Relaxed structures from a DFT study of a P vacancy near the interface of Al2O3 on In-terminated InP(001)

They can include metastable forms and reference structures, such as a clean host or a free molecule. Learned potentials proposed many of the starting structures, and made any amorphous part.

A periodic cell (Al58H2In56O98P47, charge -4, net moment 1 μB), relaxed in r2SCAN:
261
Lattice="11.8136 0 0 0 11.8136 0 0.3338 0.4991 31.6408" pbc="T T T"
In 6.454 5.703 0.038
In 0.507 0.133 0.113
O 7.904 10.843 0.12
In 9.005 3.086 0.206
In 11.487 6.324 0.204
In 2.795 3.369 0.29
In 6.087 0.05 0.454
In 2.94 9.093 1.037
In 8.934 9.23 0.977
P 4.53 4.798 1.605
P 7.397 1.813 1.714
P 10.293 4.674 1.731
P 1.568 1.738 1.814
P 7.279 7.509 1.763
P 1.357 7.421 1.862
P 10.651 10.812 1.85
P 4.55 10.661 2.046
In 8.956 0.327 3.22
In 0.047 3.208 3.241
In 5.939 3.341 3.244
In 3.004 6.056 3.323
In 8.797 6.122 3.296
In 0.049 9.149 3.339
In 2.984 0.363 3.421
In 5.96 9.01 3.415
P 10.387 1.752 4.71
P 10.31 7.665 4.655
P 7.465 10.623 4.695
P 4.509 1.839 4.774
P 7.505 4.592 4.843
P 1.416 4.713 4.787
P 4.436 7.576 4.819
P 1.581 10.567 4.807
In 6.009 0.317 6.219
In 11.861 0.285 6.198
In 2.917 3.241 6.24
In 8.889 9.107 6.2
In 6.018 6.118 6.256
In 2.974 9.059 6.331
In 9.405 3.416 6.442
In 11.34 5.956 6.372
P 7.54 1.817 7.6
P 1.377 7.544 7.602
P 1.373 1.853 7.733
P 4.455 4.685 7.697
P 7.562 7.54 7.729
P 4.498 10.62 7.67
P 10.374 10.597 7.666
In 11.266 3.436 8.957
In 9.486 5.994 8.991
In 2.961 0.335 9.098
In 8.864 0.266 9.126
In 6.038 3.232 9.111
In 2.881 6.137 9.112
In 5.977 9.052 9.102
In 11.864 9.101 9.127
P 1.355 4.635 10.52
P 7.565 4.78 10.488
P 10.337 1.694 10.645
P 4.484 1.78 10.577
P 4.443 7.588 10.559
P 1.517 10.621 10.578
P 7.39 10.577 10.6
P 10.414 7.713 10.709
In 5.949 0.293 12.047
In 8.881 3.245 12.034
In 2.923 3.25 11.976
In 6.008 6.141 11.987
In 2.956 9.073 11.994
In 11.839 0.251 12.077
In 11.88 6.167 12.104
In 8.863 9.135 12.097
P 4.44 10.557 13.433
P 1.501 1.77 13.529
P 7.424 1.794 13.543
P 4.485 4.67 13.467
P 10.379 4.664 13.598
P 7.416 7.611 13.582
P 1.519 7.673 13.606
P 10.299 10.644 13.569
In 3.003 0.236 14.88
In 5.926 9.174 14.947
In 5.894 3.202 15.012
In 3.032 6.118 14.959
In 11.695 9.091 15.01
In 8.884 0.349 15.057
In 11.844 3.185 15.098
In 8.91 6.13 15.081
P 4.619 1.473 16.421
P 4.558 7.587 16.446
P 1.395 10.706 16.353
P 7.206 10.811 16.447
P 1.623 4.65 16.481
P 7.411 4.585 16.591
P 10.408 7.557 16.616
P 10.416 1.661 16.658
In 2.803 8.984 17.495
In 8.741 9.164 17.487
In 3.033 2.924 17.629
In 6.289 6.421 17.932
In 8.815 2.994 18.128
In 0.353 0.394 18.168
In 0.201 5.953 18.238
In 5.987 0.349 18.424
O 1.388 7.726 18.39
O 7.262 8.094 18.587
O 1.502 2.021 18.799
O 7.746 1.377 19.13
O 4.429 3.245 19.168
H 9.512 4.016 19.341
O 2.525 10.003 19.34
O 8.559 10.21 19.388
O 3.486 5.968 19.676
O 4.247 0.599 19.767
Al 1.144 8.664 19.836
O 5.532 10.146 19.826
Al 7.068 9.265 19.904
O 0.752 4.609 19.966
Al 4.651 4.755 19.988
O 6.14 5.746 19.973
O 11.297 9.292 20.011
O 11.512 11.747 20.091
Al 1.116 2.924 20.251
Al 10.05 10.637 20.307
Al 3.863 10.737 20.277
Al 4.339 2.161 20.738
O 11.88 7.095 20.829
Al 7.941 1.387 20.931
O 11.402 2.446 21.016
O 6.223 2.122 21.123
Al 3.142 6.76 21.144
O 2.33 8.275 21.142
O 9.511 0.453 21.325
O 2.592 2.886 21.251
Al 0.483 5.538 21.404
O 7.147 8.207 21.386
Al 6.214 6.667 21.525
O 4.76 3.98 21.596
Al 10.912 8.393 21.59
O 8.507 3.038 21.699
O 9.518 9.634 21.704
Al 11.357 0.761 21.753
O 3.138 10.631 21.996
Al 10.244 3.257 22.119
Al 6.673 3.636 22.114
O 7.286 11.908 22.123
O 2.162 5.624 22.163
O 4.571 6.882 22.171
O 4.252 1.144 22.359
O 10.902 4.91 22.359
O 1.206 0.883 22.555
Al 3.069 4.036 22.596
O 6.919 5.403 22.564
Al 2.156 9.231 22.627
O 9.803 7.409 22.66
Al 8.401 8.583 22.708
O 0.334 9.114 22.703
Al 5.934 1.028 22.789
Al 8.939 11.466 22.983
Al 2.825 12.115 23.001
O 10.827 11.486 23.232
O 10.938 2.351 23.481
O 6.47 2.639 23.563
Al 10.217 6.01 23.627
O 1.583 3.708 23.764
O 2.871 8.092 23.814
Al 0.981 2.03 23.949
O 4.133 4.711 23.886
O 8.478 9.977 23.909
Al 3.787 6.531 23.963
O 7.554 7.688 24.046
Al 11.777 10.266 24.016
O 8.789 1.08 24.136
Al 7.206 5.988 24.251
O 1.788 10.341 24.281
O 2.754 1.229 24.542
O 8.912 5.182 24.452
O 6.115 0.396 24.572
O 11.682 6.347 24.591
Al 7.291 1.702 24.781
Al 1.143 5.078 24.87
O 5.262 6.803 24.894
Al 10.241 1.622 25.089
Al 8.125 8.939 25.319
Al 2.38 8.963 25.273
O 12.027 1.383 25.405
Al 5.008 4.561 25.407
O 6.754 4.746 25.429
O 2.577 5.925 25.39
O 10.969 9.561 25.416
O 6.311 9.544 25.6
O 9.413 7.585 25.774
Al 8.479 4.109 25.91
Al 11.332 7.755 25.882
O 10.168 3.302 25.995
Al 3.66 1.39 26.061
O 4.586 2.956 26.135
Al 5.371 8.136 26.073
Al 6.043 11.228 26.052
O 7.785 2.473 26.225
O 1.214 8.298 26.39
O 3.7 8.73 26.395
O 9.694 0.446 26.485
O 1.003 4.257 26.451
O 4.531 11.8 26.729
O 8.551 9.716 26.909
Al 10.235 10.508 26.894
Al 0.726 0.955 26.998
O 4.474 5.314 27.029
Al 2.59 5.068 27.147
O 11.076 6.52 27.208
O 12.048 11.151 27.241
O 2.364 1.427 27.307
Al 11.381 3.573 27.259
Al 9.311 6.634 27.255
O 6.54 7.435 27.255
O 8.627 5.039 27.446
O 6.904 12.068 27.401
Al 8.395 1.27 27.59
Al 2.572 8.065 27.773
Al 4.792 3.624 27.902
O 11.505 1.969 28.037
O 1.898 6.404 28.114
Al 5.539 6.311 28.292
Al 7.627 8.854 28.269
O 3.048 3.772 28.358
O 10.788 9.418 28.419
Al 5.369 12.136 28.545
O 4.865 2.046 28.619
O 6.142 4.606 28.646
Al 12.061 6.12 28.588
O 4.128 7.518 28.565
O 6.043 9.668 28.614
O 8.523 2.665 28.732
O 8.823 7.472 28.668
O 11.659 4.412 28.83
Al 0.391 10.354 28.785
Al 7.873 4.245 28.926
O 1.981 9.503 28.866
Al 3.043 1.906 28.951
O 9.209 12.124 29.04
O 3.669 11.919 29.33
Al 10.665 1.214 29.44
Al 5.152 8.538 29.589
Al 9.986 8.405 29.693
O 11.447 7.112 29.821
O 8.447 9.549 29.751
O 6.118 7.083 29.929
O 11.79 11.696 29.9
Al 3.006 10.487 29.992
Al 8.047 11.216 30.019
O 6.441 12.015 30.02
O 1.706 2.129 30.121
Al 0.57 3.49 30.208
O 8.137 4.835 30.607
O 10.898 2.49 30.724
O 4.156 9.359 30.727
H 4.225 3.079 30.814
O 1.295 4.753 31.185
O 10.36 8.476 31.431
O 2.102 10.829 31.44

A periodic cell (Al58H2In56O98P47, charge -4, net moment 1 μB), relaxed in r2SCAN:
261
Lattice="11.8136 0 0 0 11.8136 0 0.3338 0.4991 31.6408" pbc="T T T"
In 6.488 5.733 0.018
In 0.481 0.119 0.136
O 7.934 10.878 0.102
In 9.005 3.096 0.212
In 11.474 6.36 0.214
In 2.763 3.344 0.258
In 6.103 0.062 0.452
In 2.932 9.113 1.043
In 8.959 9.288 0.99
P 4.516 4.813 1.489
P 7.417 1.808 1.726
P 10.29 4.692 1.732
P 1.534 1.731 1.82
P 7.312 7.549 1.751
P 1.341 7.449 1.873
P 4.554 10.677 2.041
P 10.654 10.831 1.959
In 5.855 3.324 3.133
In 11.826 3.197 3.248
In 3.068 6.086 3.229
In 8.985 0.401 3.331
In 8.82 6.165 3.299
In 2.964 0.356 3.421
In 5.977 9.033 3.404
In 11.83 9.102 3.433
P 1.591 4.626 4.646
P 4.554 1.793 4.744
P 7.315 4.686 4.68
P 7.521 10.581 4.717
P 10.404 7.505 4.803
P 4.393 7.636 4.782
P 1.527 10.619 4.837
P 10.302 1.941 4.869
In 6.049 0.283 6.212
In 11.815 0.363 6.234
In 2.988 3.193 6.217
In 5.949 6.175 6.223
In 8.938 9.041 6.227
In 2.942 9.1 6.324
In 9.043 3.765 6.428
In 11.666 5.639 6.369
P 7.52 1.839 7.598
P 1.417 7.513 7.6
P 1.418 1.876 7.745
P 4.465 4.683 7.689
P 7.533 7.514 7.728
P 4.508 10.616 7.665
P 10.382 10.593 7.671
In 9.124 5.593 8.934
In 11.658 3.779 8.988
In 2.933 0.284 9.098
In 8.931 0.341 9.11
In 5.961 3.164 9.122
In 2.975 6.191 9.124
In 11.817 9.013 9.108
In 6.023 9.092 9.1
P 10.462 1.863 10.498
P 10.308 7.489 10.525
P 4.456 1.703 10.601
P 7.393 4.656 10.627
P 4.498 7.646 10.581
P 1.465 10.567 10.556
P 7.466 10.609 10.575
P 1.571 4.739 10.679
In 5.985 0.258 12.048
In 11.817 0.298 11.991
In 8.928 3.198 12.03
In 8.914 9.049 11.991
In 2.945 9.083 11.995
In 3.006 3.205 12.066
In 5.962 6.165 12.067
In 11.853 6.191 12.097
P 4.449 10.548 13.433
P 1.494 1.742 13.527
P 7.454 1.767 13.541
P 10.311 10.622 13.473
P 4.503 4.662 13.553
P 10.39 4.654 13.593
P 7.452 7.62 13.576
P 1.507 7.681 13.603
In 5.939 9.163 14.942
In 3.013 12.041 14.881
In 8.9 0.286 15.02
In 5.952 3.188 15.04
In 2.99 6.107 14.982
In 11.701 9.126 14.983
In 11.847 3.171 15.095
In 8.932 6.128 15.079
P 4.627 1.474 16.423
P 4.561 7.573 16.436
P 1.406 10.705 16.357
P 7.213 10.797 16.442
P 1.588 4.645 16.509
P 10.419 1.618 16.629
P 7.452 4.584 16.608
P 10.428 7.577 16.594
In 2.814 8.977 17.488
In 8.746 9.153 17.485
In 3.033 2.925 17.626
In 6.293 6.412 17.932
In 8.842 2.96 18.119
In 0.357 0.393 18.167
In 11.991 5.976 18.271
In 5.99 0.344 18.421
O 1.395 7.732 18.394
O 7.264 8.088 18.585
O 1.505 2.017 18.8
O 7.75 1.367 19.127
O 4.426 3.246 19.168
H 9.574 3.96 19.329
O 2.536 10.004 19.338
O 8.566 10.202 19.383
O 3.482 5.969 19.678
O 4.248 0.599 19.767
Al 1.163 8.691 19.827
O 5.538 10.148 19.822
Al 7.074 9.261 19.901
O 0.753 4.604 19.971
Al 4.646 4.755 19.989
O 6.136 5.745 19.972
O 11.31 9.292 20.013
O 11.513 11.746 20.09
Al 1.117 2.919 20.253
Al 10.054 10.631 20.307
Al 3.87 10.739 20.28
Al 4.34 2.161 20.737
O 11.869 7.078 20.826
Al 7.942 1.384 20.929
O 11.404 2.44 21.018
O 6.224 2.121 21.118
Al 3.136 6.761 21.144
O 2.323 8.277 21.145
O 9.511 0.446 21.324
O 2.592 2.883 21.255
Al 0.483 5.53 21.411
O 7.147 8.204 21.384
Al 6.21 6.666 21.525
O 4.76 3.978 21.595
Al 10.916 8.383 21.587
O 8.508 3.034 21.695
O 9.521 9.621 21.697
Al 11.358 0.756 21.755
O 3.139 10.63 21.998
Al 10.245 3.252 22.12
Al 6.673 3.634 22.11
O 7.285 11.906 22.12
O 2.162 5.624 22.168
O 4.568 6.885 22.17
O 4.253 1.143 22.358
O 10.903 4.901 22.366
O 1.206 0.879 22.558
Al 3.068 4.034 22.6
O 6.919 5.4 22.559
Al 2.153 9.232 22.632
O 9.804 7.403 22.664
Al 8.403 8.577 22.705
O 0.331 9.107 22.709
Al 5.935 1.027 22.788
Al 8.936 11.466 22.983
Al 2.827 12.117 23.002
O 10.825 11.48 23.232
O 10.939 2.344 23.481
O 6.471 2.638 23.558
Al 10.221 6.005 23.629
O 1.58 3.707 23.768
O 2.867 8.091 23.818
O 4.13 4.714 23.885
O 8.477 9.972 23.903
Al 0.982 2.027 23.953
Al 3.779 6.53 23.96
O 7.548 7.684 24.043
Al 11.773 10.261 24.019
O 8.787 1.081 24.133
Al 7.215 5.981 24.244
O 1.783 10.338 24.283
O 8.912 5.177 24.449
O 2.754 1.232 24.543
O 6.114 0.396 24.569
O 11.682 6.343 24.599
Al 7.29 1.702 24.779
Al 1.142 5.074 24.879
O 5.248 6.797 24.901
Al 10.241 1.619 25.088
Al 8.118 8.937 25.315
Al 2.376 8.962 25.278
O 12.027 1.381 25.409
Al 5.001 4.587 25.414
O 6.752 4.751 25.43
O 2.576 5.921 25.399
O 10.966 9.562 25.423
O 6.303 9.543 25.592
O 9.407 7.583 25.773
Al 8.476 4.11 25.91
Al 11.327 7.755 25.886
O 10.165 3.3 25.994
Al 6.037 11.228 26.05
Al 3.658 1.402 26.064
O 4.578 2.974 26.136
Al 5.363 8.138 26.071
O 7.781 2.475 26.222
O 1.209 8.298 26.395
O 3.694 8.731 26.402
O 9.689 0.446 26.478
O 1.001 4.254 26.461
O 4.525 11.805 26.723
O 8.541 9.716 26.907
Al 10.227 10.51 26.897
Al 0.726 0.959 27.005
O 4.47 5.324 27.043
Al 2.584 5.07 27.163
O 11.07 6.527 27.216
O 2.362 1.437 27.31
Al 11.374 3.571 27.26
Al 9.305 6.639 27.259
O 6.531 7.443 27.255
O 12.041 11.158 27.258
O 8.625 5.04 27.444
O 6.9 12.069 27.396
Al 8.39 1.272 27.583
Al 2.562 8.067 27.781
Al 4.792 3.628 27.906
O 11.498 1.969 28.041
O 1.884 6.407 28.127
Al 5.534 6.319 28.299
Al 7.609 8.856 28.265
O 3.052 3.779 28.376
O 10.776 9.421 28.421
Al 5.365 12.132 28.542
O 4.865 2.045 28.611
Al 12.045 6.12 28.601
O 4.118 7.521 28.576
O 6.023 9.683 28.6
O 8.517 2.664 28.729
O 6.141 4.614 28.655
O 8.811 7.478 28.669
O 11.64 4.412 28.83
Al 0.376 10.357 28.801
Al 7.874 4.247 28.925
O 1.967 9.505 28.875
Al 3.042 1.909 28.96
O 9.205 12.12 29.023
O 3.664 11.921 29.328
Al 10.652 1.215 29.442
Al 5.143 8.553 29.587
Al 9.969 8.42 29.697
O 8.425 9.551 29.748
O 11.41 7.103 29.834
O 6.129 7.111 29.918
O 11.763 11.691 29.924
Al 2.997 10.492 29.994
Al 8.044 11.223 30.009
O 6.437 12.016 30.02
O 1.69 2.125 30.116
Al 0.551 3.482 30.201
O 8.153 4.844 30.599
O 10.883 2.488 30.729
O 4.148 9.368 30.731
H 4.201 2.958 30.853
O 1.28 4.747 31.171
O 10.384 8.545 31.426
O 2.091 10.836 31.44

A periodic cell (Al58H2In56O98P47, charge -3), relaxed in r2SCAN:
261
Lattice="11.8136 0 0 0 11.8136 0 0.3338 0.4991 31.6408" pbc="T T T"
In 6.44 5.713 0.032
In 0.511 0.125 0.116
O 7.911 10.839 0.124
In 8.996 3.087 0.205
In 11.479 6.327 0.205
In 2.792 3.368 0.288
In 6.091 0.041 0.46
In 2.943 9.081 1.03
In 8.938 9.228 0.988
P 4.532 4.789 1.613
P 7.402 1.804 1.72
P 10.294 4.669 1.732
P 1.574 1.731 1.817
P 7.285 7.502 1.77
P 1.359 7.413 1.863
P 10.659 10.802 1.865
P 4.552 10.648 2.047
In 8.961 0.32 3.227
In 0.05 3.203 3.241
In 5.945 3.329 3.25
In 3.008 6.053 3.327
In 8.803 6.112 3.301
In 2.991 0.355 3.423
In 5.965 9.003 3.419
In 0.059 9.136 3.35
P 10.397 1.744 4.717
P 10.319 7.649 4.67
P 7.473 10.613 4.706
P 4.518 1.827 4.785
P 1.423 4.702 4.795
P 4.444 7.566 4.827
P 1.592 10.558 4.816
P 7.512 4.583 4.853
In 6.02 0.308 6.232
In 11.872 0.275 6.204
In 2.927 3.232 6.247
In 8.899 9.097 6.21
In 6.026 6.111 6.262
In 2.99 9.055 6.338
In 9.406 3.399 6.443
In 11.362 5.953 6.385
P 7.553 1.803 7.626
P 1.4 7.541 7.623
P 1.387 1.838 7.744
P 4.467 4.675 7.709
P 7.569 7.53 7.742
P 4.513 10.608 7.695
P 10.388 10.586 7.678
In 11.272 3.396 8.958
In 9.498 5.992 8.984
In 8.882 0.248 9.144
In 2.972 0.327 9.113
In 6.05 3.229 9.124
In 2.901 6.128 9.126
In 5.994 9.037 9.121
In 11.885 9.101 9.138
P 1.36 4.624 10.522
P 7.577 4.774 10.513
P 4.496 1.775 10.594
P 4.466 7.572 10.593
P 1.532 10.617 10.611
P 7.412 10.558 10.627
P 10.359 1.661 10.682
P 10.435 7.703 10.713
In 5.963 0.283 12.048
In 8.894 3.226 12.036
In 2.93 3.25 11.976
In 6.025 6.123 12.027
In 2.978 9.066 12.008
In 11.85 0.219 12.132
In 11.894 6.158 12.101
In 8.898 9.116 12.11
P 4.472 4.662 13.51
P 4.461 10.55 13.452
P 1.507 1.793 13.557
P 7.44 1.778 13.554
P 10.394 4.655 13.6
P 7.477 7.585 13.617
P 1.536 7.653 13.62
P 10.337 10.569 13.646
In 3.021 0.253 14.867
In 5.98 9.167 14.929
In 8.904 0.328 15.05
In 5.906 3.186 15.012
In 3.023 6.119 14.998
In 11.839 3.205 15.12
In 8.94 6.073 15.123
In 11.756 9.019 15.091
P 4.621 1.479 16.432
P 4.609 7.586 16.434
P 1.403 10.74 16.357
P 7.269 10.769 16.456
P 7.404 4.568 16.614
P 1.567 4.707 16.565
P 10.398 1.677 16.654
P 10.476 7.439 16.733
In 2.954 9.112 17.421
In 8.803 9.119 17.514
In 3.026 2.937 17.627
In 6.318 6.428 17.94
In 0.309 0.434 18.149
In 8.819 3.007 18.146
In 6.028 0.354 18.411
In 0.432 6.15 18.413
O 1.491 7.926 18.364
O 7.302 8.091 18.605
O 1.501 2.015 18.783
O 7.758 1.403 19.139
O 4.411 3.291 19.155
H 9.553 4.064 19.311
O 2.656 10.131 19.307
O 8.601 10.228 19.359
O 3.352 5.965 19.671
Al 1.298 8.982 19.735
O 4.305 0.653 19.762
O 5.601 10.202 19.828
O 0.669 4.584 19.904
Al 7.117 9.279 19.911
Al 4.574 4.801 19.986
O 6.05 5.803 19.964
O 11.406 9.331 19.999
O 11.514 11.777 20.092
Al 1.09 2.908 20.228
Al 10.077 10.641 20.313
Al 3.958 10.815 20.313
O 11.69 6.935 20.639
Al 4.343 2.209 20.731
Al 7.925 1.404 20.942
O 11.379 2.454 21.011
O 6.213 2.162 21.125
Al 3.044 6.782 21.139
O 2.231 8.305 21.1
O 2.558 2.91 21.229
O 9.492 0.44 21.33
Al 0.398 5.48 21.386
O 7.128 8.214 21.385
Al 6.16 6.697 21.528
Al 10.935 8.325 21.499
O 4.714 4 21.584
O 9.538 9.536 21.608
O 8.492 3.043 21.705
Al 11.344 0.774 21.777
O 3.151 10.626 21.99
Al 10.22 3.238 22.136
Al 6.651 3.659 22.122
O 2.066 5.625 22.133
O 4.498 6.888 22.138
O 7.264 11.938 22.131
O 4.233 1.158 22.344
O 10.877 4.872 22.399
O 1.203 0.883 22.548
Al 3.024 4.052 22.586
O 6.872 5.425 22.555
O 9.825 7.375 22.639
Al 2.124 9.235 22.622
Al 8.433 8.556 22.677
O 0.305 9.04 22.685
Al 5.91 1.052 22.802
Al 8.913 11.505 23.001
Al 2.817 12.112 22.996
O 10.81 11.451 23.202
O 10.93 2.296 23.462
O 6.444 2.659 23.572
Al 10.193 6.003 23.649
O 1.568 3.699 23.764
O 2.846 8.085 23.788
O 4.104 4.721 23.875
O 8.5 9.971 23.856
Al 0.981 2.015 23.957
Al 3.775 6.54 23.977
O 7.573 7.692 24.023
Al 11.731 10.21 23.982
O 8.772 1.098 24.148
O 1.748 10.318 24.238
Al 7.16 6.008 24.254
O 8.873 5.179 24.448
O 2.744 1.203 24.545
O 6.097 0.41 24.574
O 11.666 6.336 24.599
Al 7.268 1.718 24.794
O 5.276 6.841 24.849
Al 1.13 5.078 24.869
Al 10.23 1.629 25.109
Al 8.134 8.943 25.29
Al 2.359 8.956 25.253
O 12.018 1.394 25.413
Al 4.987 4.506 25.389
O 6.722 4.745 25.419
O 2.562 5.938 25.379
O 10.951 9.549 25.411
O 6.32 9.553 25.573
O 9.407 7.574 25.763
Al 8.457 4.119 25.909
Al 11.321 7.745 25.883
O 10.16 3.313 25.986
Al 3.647 1.362 26.069
O 4.577 2.923 26.125
Al 5.371 8.154 26.057
Al 6.04 11.227 26.054
O 7.773 2.483 26.234
O 1 4.255 26.448
O 1.202 8.298 26.381
O 3.69 8.731 26.363
O 9.683 0.45 26.486
O 4.522 11.777 26.732
O 8.548 9.717 26.887
Al 10.23 10.508 26.891
Al 0.714 0.954 27.005
O 4.464 5.297 26.995
Al 2.582 5.065 27.146
O 11.065 6.516 27.212
O 6.535 7.434 27.231
O 12.036 11.148 27.236
O 2.355 1.414 27.312
Al 11.374 3.576 27.258
Al 9.299 6.633 27.252
O 8.608 5.041 27.444
O 6.898 12.072 27.398
Al 8.386 1.275 27.6
Al 2.564 8.066 27.757
Al 4.784 3.614 27.896
O 11.492 1.971 28.036
O 1.89 6.406 28.106
Al 5.533 6.308 28.266
Al 7.621 8.861 28.252
O 3.044 3.768 28.351
O 10.778 9.417 28.415
O 4.126 7.516 28.532
O 4.859 2.037 28.612
O 6.127 4.606 28.633
Al 12.054 6.12 28.59
O 6.029 9.667 28.586
Al 5.365 12.125 28.551
O 8.507 2.669 28.737
O 8.811 7.477 28.66
O 11.658 4.412 28.83
Al 0.384 10.35 28.781
Al 7.857 4.248 28.929
O 1.976 9.501 28.853
Al 3.038 1.899 28.955
O 9.207 12.129 29.042
O 3.665 11.915 29.335
Al 10.664 1.213 29.446
Al 5.145 8.534 29.568
Al 9.974 8.407 29.69
O 8.435 9.553 29.736
O 11.439 7.113 29.822
O 6.107 7.079 29.913
O 11.79 11.694 29.898
Al 2.999 10.479 29.987
Al 8.05 11.218 30.024
O 6.439 12.005 30.024
O 1.701 2.127 30.123
Al 0.565 3.489 30.211
O 8.119 4.837 30.611
O 10.892 2.491 30.727
O 4.15 9.346 30.713
H 4.221 3.09 30.804
O 1.292 4.753 31.186
O 10.35 8.479 31.427
O 2.098 10.816 31.438
